First-principles data

Mn₂PBr (R3m)
functional: PBE
remark: not the ground state; doubtful
enthalpy of formation: 0.0 eV atom⁻¹

LiTa₂O₅ (Cmcm)
functional: LDA
enthalpy of formation: -2.8 eV atom⁻¹

Al₂BiPO₈ (P222)
functional: SevenNet-l3i5+D3(BJ) (machine-learned potential)
enthalpy of formation: -1.8 eV atom⁻¹

Pt3NiGeSi3 (Pm)
functional: RPBE
remark: doubtful: it includes the strain energy of another functional's geometry
enthalpy of formation: -0.5 eV atom⁻¹

KNaFeF₅ (C2/m)
functional: PBE+U
enthalpy of formation: -2.9 eV atom⁻¹

Pd2Ni2GeSi3 (Pm)
functional: PBEsol
enthalpy of formation: -0.5 eV atom⁻¹

HfTa₂C₃ (Cmmm)
functional: rSCAN
remark: doubtful: it includes the strain energy of another functional's geometry
enthalpy of formation: -0.9 eV atom⁻¹

Mg₅Cd₂O₇ (C2/m)
functional: optB86b-vdW
remark: doubtful: it includes the strain energy of another functional's geometry
enthalpy of formation: -2.4 eV atom⁻¹

ScInAl₂N₄ (Ama2)
functional: PBE
enthalpy of formation: -1.0 eV atom⁻¹

Zn₂Co₃NiO₈ (R3̄m)
functional: PBE+U
enthalpy of formation: -1.5 eV atom⁻¹

YGa₃Te₄ (I422)
functional: PET-OMat-S (machine-learned potential)
enthalpy of formation: -0.5 eV atom⁻¹

YScInN₃ (C2/m), ordered, space group C2/m, 57% unlike pairs
functional: LDA
remark: doubtful: it includes the strain energy of another functional's geometry
enthalpy of formation: -1.4 eV atom⁻¹

InBN₂ (Amm2)
functional: MACE-MPA-0 (machine-learned potential)
remark: doubtful: it includes the strain energy of another functional's geometry
enthalpy of formation: 0.1 eV atom⁻¹

cesium magnesium trichloride (R3̄m)
functional: MACE-MPA-0 (machine-learned potential)
enthalpy of formation: -2.1 eV atom⁻¹

ZrRu₆Ge₃Si₃ (P6̄m2)
functional: r2SCAN
enthalpy of formation: -0.3 eV atom⁻¹

ReSeTe (P6₃mc)
functional: PW91
remark: doubtful: it includes the strain energy of another functional's geometry
enthalpy of formation: 0.1 eV atom⁻¹

NbPBr (P3m1)
functional: PBE+D3(BJ)
enthalpy of formation: -0.5 eV atom⁻¹

Hf₂TiO₆ (Immm)
functional: SevenNet-0 (machine-learned potential)
enthalpy of formation: -3.3 eV atom⁻¹

Fe₂Co₄ZnSi (R3̄m)
functional: WC
remark: doubtful: it includes the strain energy of another functional's geometry
enthalpy of formation: -0.2 eV atom⁻¹

BiTaTe2Se2 (P3m1)
functional: r2SCAN
remark: doubtful: it includes the strain energy of another functional's geometry
enthalpy of formation: -0.3 eV atom⁻¹

GaAlNAs (Pmm2)
functional: PBE
enthalpy of formation: -0.3 eV atom⁻¹

LAO (Imma)
functional: PBEsol
enthalpy of formation: -3.5 eV atom⁻¹
measured: La2Al2O6 (R-3c): formation enthalpy = -3588 kJ/mol (298 K)

La9Mn8Fe2As10 (Immm)
functional: PBE
enthalpy of formation: -0.7 eV atom⁻¹

TiNbGe2Si2 (F222)
functional: PBE
remark: doubtful: it includes the strain energy of another functional's geometry
enthalpy of formation: -0.4 eV atom⁻¹

GeY₂Sb₂Te₇ (P3m1)
functional: rev-vdW-DF2
enthalpy of formation: -0.7 eV atom⁻¹

CdHg₂S₃ (C222)
functional: MACE-MPA-0 (machine-learned potential)
enthalpy of formation: -0.3 eV atom⁻¹

Cr₈Fe₃Ge₃Si₂ (Pm3̄m)
functional: PBE
enthalpy of formation: 0.0 eV atom⁻¹

Cd₄S₂SeTe (Cm)
functional: SevenNet-0 (machine-learned potential)
enthalpy of formation: -0.6 eV atom⁻¹

SrCu₃Cr₄O₁₂ (Im3̄)
functional: PBE+U
enthalpy of formation: -1.9 eV atom⁻¹

NiGeSTe (R3m)
functional: PBE
remark: doubtful: it includes the strain energy of another functional's geometry
enthalpy of formation: 0.0 eV atom⁻¹

Au₂PCl (R3m)
functional: PBEsol
enthalpy of formation: 0.1 eV atom⁻¹

Pb₂HfZrO₆ (Fm3̄m)
functional: PBEsol
enthalpy of formation: -2.6 eV atom⁻¹